Simulation summary

[SCAN] RbSrLaMoO6 (F-43m): computed E_gap = 2.21 eV
[MS2] HfCoIr2Si4 (Pm): computed E_gap = 0.00 eV